Calculated properties

At the PBEsol level, Cl occupying Ni sites at a symmetric tilt boundary in CsCl-type NiAl (Σ = 5, boundary plane (210), tilt axis [001]) (solute coverage 1.36 atoms/nm²) (remark: not checked against measurements) shows a segregation energy from the same sort of site in bulk NiAl (negative if bound) at the most stable site of -1.09 eV.